Calculated properties

Crystal; Space group; Functional; Remark; Result
monoclinic Sr4SbNbO8; C2/m; DFT-PBE; doubtful; density of states within about 0.4 eV of the Fermi level 0.137 states/eV per atom
monoclinic La2Ru3Fe3Si4; P2/m; DFT-PBEsol; -; "density of states within about 0.4 eV of the Fermi level 0.853 states/eV per atom; spin polarisation near the Fermi level -41.79 %; largest spin moment on one atom 1.381 μB"
trigonal GaBNAs; P3m1; DFT (LDA); -; density of states within about 0.4 eV of the Fermi level 0.257 states/eV per atom
monoclinic Ru2CoPtSi8; P2/m; r²SCAN+rVV10; -; density of states within about 0.4 eV of the Fermi level 0.382 states/eV per atom